DFT results

beta-Si3N4 [No. 176], Zn-on-Si substitution (Zn(Si)), charge -1, spin 1/2, about Cs symmetry, nucleus: N with 2 Si at 1.74 Å and 1 Zn at 1.99 Å, with the most spin; HSE06 hybrid DFT; ¹⁴N Fermi contact hyperfine constant 26.5 MHz; ¹⁴N dipolar HFCC A_dip (A∥ = A_iso + 2A_dip) 36.2 MHz; ¹⁴N NQCC 4.54 MHz; quadrupole asymmetry parameter 0.56; net unpaired spin inside the atomic Voronoi polyhedron 0.742 electrons; PAW-sphere s spin population of the atom 0.019 electrons